tetragonal Mg4AgCu (I422)
functional: BLYP
calculated band gap: 0.00 eV

rhombohedral Au6TeO6 (R-3)
functional: r²SCAN-L
density of states within about 0.4 eV of the Fermi energy: 0.256 states/eV per atom